DFT results

Rb2CdGeTe4 (I-42m) by PBEsol -> single-crystal elastic constant C33 47.45 GPa, single-crystal elastic constant C44 5.54 GPa, polycrystalline Poisson's ratio ν (Hill average) 0.300, longitudinal sound velocity v$_l$ (polycrystalline) 2.362 km s⁻¹, isotropic aggregate V$_S$ 1.262 km s⁻¹, θ$_D$^el 129.5 K
MgCd3TeSe3 (Cm) by PBE0 -> computed direct band gap 2.329 eV